[DFT-r2SCAN] Mn substituting for Si at the (211) twin boundary in C11b MoSi2, substituting for Si 2.5 Å from the boundary plane, one solute atom per 0.85 nm² (remark: not checked against measurements): E_seg relative to a substitutional site in bulk MoSi2 (negative if bound) = -0.33 eV
[RPBE] S on the Si site at the coincidence interface between tetragonal MoSi2(110) and Ta-terminated TaN(0001) in the WC structure, one solute atom per 0.71 nm², matched at 4:9 surface cells, rotated by 0.1°, TaN strained by 2.8% and 2.5% (remark: not checked against measurements; an idealized interface, with no sites tried inside the TaN): E_seg,min (from a substitutional site in bulk MoSi2, negative if bound) = -0.89 eV